Computed values

formula & symmetry & system & measured & method & remark & electron affinity [eV] \\
\hline
Sn4SSe2Te & Pm & sheet, 1 layer & - & HSE06@PBE & doubtful & 3.5 \\
romarchite (tin(II) oxide) & - & sheet, 2L & SnO (P4/nmm): electron affinity 3.8 eV (printed film about 4 nm thick, UPS) & optB86b-vdW & - & 3.6 \\
Ga5PAs4 & R3m & (11-20) surface, 4.0 Å film & - & DFT (r2SCAN) & - & 3.7 \\
(10$\bar{1}$0) GaSc$_2$N$_3$ surface & P$\bar{3}$m1 & 8.2 Å thin film & - & DFT (PBEsol) & - & 3.5 \\